{"compound": "CuIn", "space_group": "P63/mmc", "system": "+1.5% uniaxial strain along [1-100]", "method": "DFT (PBEsol)", "remark": "doubtful: the k-mesh, or the interpolation on it, may be too coarse; without LO-TO splitting", "ω_max(Γ) [cm⁻¹]": 246}
{"compound": "Ag₂Au₂O₄PbSn", "space_group": "C2", "system": "+1% biaxial strain in the (001) plane", "method": "r2SCAN meta-GGA", "unit cell dimension a [angstrom]": 8.473, "unit cell dimension b [angstrom]": 9.194, "c-axis length [angstrom]": 6.069, "ρ [g/cm³]": 9.456, "mean nearest-neighbour (NN) spacing [angstrom]": 2.097, "shortest O–X distance (X in the first shell) [angstrom]": 2.042}